Calculated properties

Task: estimate the DFT-LDA result for MgAl6HfN8 (C2/m).
Answer: calculated widest DOS gap near the Fermi level EF 1.319 eV and calculated energy gap between occupied and unoccupied states 1.319 eV